When AgHgSbS3 in Cmc21 is calculated with DFT-r2SCAN, the formation energy is -0.19 eV per atom. We ran PBEsol+DMFT at 600 K on the copper iron palladium oxide Cu3FePdO8 in R3m, No. 160 (double counting: following, kelvin: 600) and found that its magnetic ions' share of the states at the poorer edge of the gap by DMFT, taken as 0 if there is no gap or a wide band sets it is 5 %.